Simulation summary

Sm2InGe2 [No. 127] was studied in r²SCAN, where its mean Bader basin volume (Sm) equals 20.2 Å³, its mean Bader basin volume (In) equals 27.9 Å³ and its mean Bader basin volume (Ge) equals 25.5 Å³. Within r²SCAN, ScAu2Zn4 [No. 136] is found to have a reflectance (450 nm) of 60 %, a reflectance (550 nm) of 58 %, a reflectance (633 nm) of 60 % and a reflectance (650 nm) of 61 %. Within r²SCAN, Y2Pd3AuSn4 [P-4m2] is found to have a width of hyperbolic range of 0.00 eV and a mean interband ε2 from 800 to 2500 nm of 24. MnFe6Ge [No. 187] was studied in r²SCAN, where its electrons per atom (filled shells, Ge 4p) equals 3.4 and its band centre from the Fermi level (filled shells, Ge 4p) equals -4.46 eV. Within r²SCAN, ordered CaGe0.5Si0.5 [No. 38] is found to have an absorption of a small sphere in water (400 to 700 nm) of 9.4 μm²/μm³ and an absorption of a small sphere in water (700 to 1350 nm) of 6.7 μm²/μm³. Within r²SCAN, the Mössbauer hyperfine parameters of 237Np in UNpFeIr [No. 216] is found to have an isomer shift against NpAl2 (Np) of -20 mm/s and a quadrupole coupling (Np) of 0.00 mm/s. Within r²SCAN, Zr2RuIr3Si4 [No. 115] is found to have a permittivity at 633 nm (ε1) of 11 and a permittivity at 633 nm (ε2) of 14. Within r2SCAN+rVV10, Ag3BiTe4 [No. 31] is found to have a shear modulus of 6.3 GPa, a Young's modulus of 17.9 GPa, a Poisson ratio of 0.43, a density of 6.51 g/cm³, a hydrostatic bulk modulus of 40.4 GPa and a universal anisotropy index of 0.64. Within r2SCAN+rVV10, I-copper tungsten sulfide [No. 121] is found to have an electron density of states mass of 1.9 m_e, an effective density of conduction states at 300 K of 6.5e+19 per cm³, a distance to the next conduction band of 0.07 eV, a hole mass of 1.3 m_e, a hole density of states mass of 2.1 m_e and an effective density of valence states at 300 K of 7.4e+19 per cm³. CrNiPd2 [No. 123] was studied in r²SCAN, where its electrons per atom (filled shells, Cr 3d) equals 4.9, its band centre from the Fermi level (filled shells, Cr 3d) equals -2.02 eV, its electrons per atom (filled shells, Ni 3d) equals 8.8, its band centre from the Fermi level (filled shells, Ni 3d) equals -1.62 eV, its electrons per atom (filled shells, Pd 4d) equals 9.3 and its band centre from the Fermi level (filled shells, Pd 4d) equals -3.31 eV. Within HSE06, Na2SrHgF8 [No. 10] is found to have a calculated band gap of 1.02 eV. GeVI4 [No. 12] was studied in r2SCAN+U+rVV10, where its net magnetic moment equals 0.50 μB per atom. Fr2HBr [R-3m] was studied in r2SCAN+rVV10 shifted to the HSE06 gap, where its onset of direct absorption at 1 per μm equals 3.92 eV, its calculated onset above band gap equals 0.26 eV, its onset of direct absorption at 10 per μm equals 4.38 eV, its direct absorption at 589 nm equals 0.00 per μm and its efficiency of an ideal solar cell 0.5 μm thick by direct absorption equals 0.1 %. Within r2SCAN+rVV10 shifted to the HSE06 gap, HgGa2Se3S [No. 1] is found to have a calculated onset above band gap of 0.06 eV, an onset of direct absorption at 10 per μm of 3.07 eV, a direct absorption at 589 nm of 0.94 per μm and an efficiency of an ideal solar cell 0.5 μm thick by direct absorption of 19.6 %. Ni2ZrSi [P63/mmc] was studied in r²SCAN, where its site moments (Ni) equals 0.11 μB. Ti2Ga2Al [No. 36] was studied in r²SCAN, where its resistivity times mean free path along worst axis equals 26.1 ×10⁻¹⁶ Ω m². Within r²SCAN, NiGa2Al6 [No. 71] is found to have a calculated band gap of 0.00 eV. RbNdSe2 [No. 166] was studied in r2SCAN+rVV10, where its bulk modulus equals 39 GPa. Within r²SCAN, ordered Sr0.5Ca0.5Sn3 [No. 187] is found to have a quadrupole coupling size (Ca) of 0.822 MHz and a highest NQR line (Ca) of 0.176 MHz. Ta5Nb4Mo [No. 123] was studied in r²SCAN, where its states at the Fermi level equals 1.25 per eV per atom. CuUCl6 [C2/m] was studied in r2SCAN+rVV10, where its nearest neighbours (Cu–Cl) equals 2.46 Å and its nearest neighbours (U–Cl) equals 2.52 Å. Nb4Pd3Se12 [No. 12] was studied in r2SCAN+rVV10, where its plasma frequency equals 1.85 eV, its rms Fermi velocity equals 2.92 ×10⁵ m/s, its resistivity times mean free path equals 45.1 ×10⁻¹⁶ Ω m², its lowest plasma frequency equals 0.55 eV, its highest plasma frequency equals 2.73 eV and its resistivity times mean free path along best axis equals 22.3 ×10⁻¹⁶ Ω m². Mg17Zn11Al [No. 8] was studied in r²SCAN, where its mean Bader basin volume (Mg) equals 7.8 Å³, its mean Bader basin volume (Zn) equals 33.0 Å³ and its mean Bader basin volume (Al) equals 33.9 Å³. MoRuZn [I4mm] was studied in r²SCAN, where its plasma frequency equals 4.13 eV, its rms Fermi velocity equals 4.46 ×10⁵ m/s, its resistivity times mean free path equals 13.1 ×10⁻¹⁶ Ω m², its lowest plasma frequency equals 3.35 eV, its highest plasma frequency equals 4.47 eV and its resistivity times mean free path along best axis equals 11.1 ×10⁻¹⁶ Ω m².